Computed values

Within rev-vdW-DF2, the reaction Al(dmap)Cl* → Al(dmap)* + Cl* on Al/Cu-terminated θ-CuAl2(101) (dmap: 1-dimethylamino-2-propoxide) (remark: this method missed its lab check) is found to have an E_a from the adsorbed reactant of 0.54 eV.
Within RPBE//rev-vdW-DF2, the reaction SiH₂Cl₂* → SiHCl₂* + H* on Si-terminated Mo₃Si(110) precovered with 3.7 PF₃ per nm² (slab cell with a surface area of 1.35 nm²) (remark: the layer rearranges into a higher form than its reference, and a lower one may exist; an adsorbed state may be short-lived; the reactant is unbound in this method, so this means little) is found to have an E_a from the adsorbed reactant of 0.11 eV.
Within RPBE//rev-vdW-DF2, the reaction SiClI* → SiCl* + I* on Si-terminated Mo5Si3(110) is found to have an E_a from the adsorbed reactant of 0.34 eV.
the reaction Rh(C2H4)2(acac)* → Rh(C2H4)(acac)* + C2H4* on Rh(211) precovered with 5.6 CH3 per nm² (1.78 nm² cell, acac: acetylacetonate) was studied in optB88-vdW//rev-vdW-DF2 (remark: the same calculation in rev-vdW-DF2 missed its lab check on clean surfaces' barriers; DFT didn't follow the whole path), where its E_a from the adsorbed reactant equals 0.31 eV and its E_TS relative to the gas-phase reactant equals -0.75 eV.
Within rev-vdW-DF2, the reaction Ti(N(CH3)2)Cl2* → Ti(N(CH3)2)Cl* + Cl* on Si/Ti-terminated C54-TiSi2(131) (axes a < b < c) (remark: this method missed its lab check) is found to have an E_a from the adsorbed reactant of 0.87 eV.
(CH₃)₂NNH₂* → CH₃N(CH₂)NH₂* + H* on Cp-precovered Mo(110) (2.3 Cp/nm²) (slab cell with a surface area of 1.75 nm²) was studied in optB88-vdW//rev-vdW-DF2 (remark: the same calculation in rev-vdW-DF2 missed its lab check on clean surfaces' barriers), where its E_a from the adsorbed reactant equals 0.55 eV.
the reaction Hacac* → acac* + H* on Al/Cu-terminated η2-CuAl(001) (axes b < c < a) (Hacac: acetylacetone (enol), acac: acetylacetonate) was studied in optB88-vdW//rev-vdW-DF2 (remark: the same calculation in rev-vdW-DF2 missed its lab check; the surface itself rearranges), where its E_a from the adsorbed reactant equals 0.75 eV and its E_TS relative to the gas-phase reactant equals -1.86 eV.
the reaction Ru(acac)2(CO)2* → Ru(acac)2(CO)* + CO* on Ru(0001) precovered with 5.7 CO per nm² (1.59 nm² cell, acac: acetylacetonate) was studied in r2SCAN+rVV10//rev-vdW-DF2 (remark: the same calculation in rev-vdW-DF2 missed its lab check on clean surfaces' barriers), where its E_a from the adsorbed reactant equals 0.26 eV.
Within RPBE//rev-vdW-DF2, the conversion of adsorbed Hf(NH₃)Cl₂ to adsorbed Hf(HCl)(NH₂)Cl on the Hf/N-terminated HfN(100) surface (remark: only an estimate, as no saddle converged) is found to have an E_a from the adsorbed reactant of 1.63 eV.
Within optB88-vdW//rev-vdW-DF2, CH₃CHOH* dissociation to CH₃CHO* + H* at the (111) surface of nickel (remark: the same calculation in rev-vdW-DF2 missed its lab check) is found to have an E_a from the adsorbed reactant of 0.71 eV.
Within r2SCAN+rVV10//rev-vdW-DF2, acetylacetonate (acac*) → CH₃C(O)CHC(CH₂)O* + H* over Al-terminated Ni₂Al₃(10-11) (acac: acetylacetonate) (remark: the same calculation in rev-vdW-DF2 missed its lab check) is found to have an E_a from the adsorbed reactant of 0.92 eV.
the reaction Mo(NH2)(PF3)* → Mo(NH2)* + PF3* on Mo/N-terminated β-Mo2N(001) was studied in optB88-vdW//rev-vdW-DF2 (remark: the same calculation in rev-vdW-DF2 missed its lab check; further bonds break past the saddle; the top lies below the separated reactants or products), where its E_a from the adsorbed reactant equals 0.30 eV.
Within optB88-vdW//rev-vdW-DF2, the reaction SiH3Cl* → SiH3* + Cl* on Si-terminated NbSi2(10-12) precovered with 9.1 Cl per nm² (1.53 nm² cell) (remark: the same calculation in rev-vdW-DF2 missed its lab check on clean surfaces' barriers; the surface itself rearranges; the layer rearranges into a lower form than its reference; an adsorbed state may be short-lived; the layer has a lower arrangement that the search missed; the barrier may be too high, as the path starts above the reactants' lowest state; counts from the reactant's rearranged layer; the top may be too high, as its layer is in a higher form than the reactant's; the search may have missed a lower arrangement of the layer; may include a further rebuilding of the surface) is found to have an E_a from the adsorbed reactant of 2.49 eV.
the reaction Ti(CH3NCH2)(N(CH3)2)Cl2* → Ti(N(CH3)2)Cl2* + CH3NCH2* on Si/Ti-terminated Ti5Si3(0001) was studied in rev-vdW-DF2 (remark: this method missed its lab check; the program warned about an electronic state), where its E_a from the adsorbed reactant equals 0.08 eV.
Within RPBE//rev-vdW-DF2, the reaction Ni(CH₂CHCH₂)₂* → Ni(CH₂CHCH₂)(CH₂CCH₂)* + H* on Ni-terminated δ-Ni₂Si(100) (axes b < a < c) precovered with 5.7 Cl per nm² (slab cell with a surface area of 1.05 nm²) (remark: the layer rearranges into a higher form than its reference, and a lower one may exist; DFT didn't follow the whole path; the reactant is unbound in this method, so this means little) is found to have an E_a from the adsorbed reactant of 1.21 eV.
Within RPBE//rev-vdW-DF2, the surface step SiH₃N(CH₃)₂* → N(CH₃)₂* + SiH₃* on Si-terminated tetragonal MoSi₂(112) with a preadsorbed F coverage of 14.5 nm⁻² (slab cell with a surface area of 1.24 nm²) (remark: the surface itself rearranges; the layer has a lower arrangement that the search missed; the barrier may be too high, as the path starts above the reactants' lowest state; the layer rearranges into a higher form than its reference, and a lower one may exist; may include a further rebuilding of the surface; the reactant is unbound in this method, so this means little) is found to have an E_a from the adsorbed reactant of 3.79 eV.